Simulation summary

With HSE06-D3(BJ)//r2SCAN+rVV10, we obtain for H2 adsorbed on amorphous SiO2 with 4.1 OH per nm², carrying the product of O-H* + Ru(dmpd)2 → O-Ru(dmpd)* + Hdmpd (in-plane cell area 1.45 nm²) (remark: not checked against measurements; one patch of a glass that a learned potential made; the precursor's own reaction is doubtful; the slab has a lower form) a non-dissociative adsorption energy (negative if bound) of -0.58 eV.

With rev-vdW-DF2 on r2SCAN+rVV10 geometries, we obtain for the reaction B-O + HF → B-F + H-O of one molecule with one B-O bond in borosilicate glass (BSG) with 4 B atoms per 15 Si atoms (Si30B8O72 cell) (at one 1.37 Å bond between the attacked B (bonded to 3 O) and the leaving O (bonded to 1 B and 1 Si, bond angle 125°), selected for its low transition state) (remark: barely checked against measurements; the glass is a bond-switching model; probably about 0.2 eV too low, to judge by coupled cluster on molecules; the attacked bond doesn't fully break) a transition-state energy relative to the gas-phase molecule and pristine glass of 0.42 eV and a transition-state energy above the molecule's lowest state beside the bond of 0.84 eV.

Calculations on SiH2Cl2* → SiH2Cl* + Cl* on Rh(211) with rev-vdW-DF2 (remark: not checked against measurements; a bond is so stretched that an adsorbate may be little more than its pieces) yield a reaction energy at infinite separation of the adsorbed species of -2.21 eV.

With r2SCAN, we obtain for an O atom (bonded to 2 In and 1 Zn at 1.91 to 2.10 Å) in a-InZnO (In:Zn = 1:1) (undefected host, quenched structure no. 4) (remark: such values missed their lab check; a learned potential made the glass) a ¹⁷O NMR quadrupolar coupling parameter C_Q of 3.95 MHz and an EFG tensor asymmetry of 0.15.